Simulation summary

Y6PdPtAg4 (I4/mmm); LDA (remark: doubtful: it includes the strain energy of another functional's geometry); alloy formation enthalpy from the P4/mmm parent compounds Y3PdAg2 and Y3PtAg2 -3.440 meV per atom